First-principles data

Within r²SCAN0, Er8AgAl7O24 in P-1, #2 (remark: 4f moments left out; the magnetic order is undecided) is found to have a max. atomic moment of 0.91 Bohr magnetons and a magnetization of 0.06 T. Y11CuW12O48 in C2/m, #12 was studied in r²SCAN+U (remark: the magnetic order is undecided), where its max. atomic moment equals 0.44 Bohr magnetons, its magnetization equals 0.05 T and its energetic preference for ferromagnetism over the lowest-lying alternative ordering equals 0.0 meV per magnetic atom.